According to r²SCAN+rVV10, N/Au(100) (single adatom) has a d(ad–Au), shortest, most stable site of 2.02 Å, a Δz from the clean surface's topmost atom, at the most stable binding site of 0.92 Å, a Bader charge in the ground-state adsorption site of -0.69 e and an unsigned Hirshfeld spin moment of the adatom in its ground-state adsorption site of 0.00 μ_B.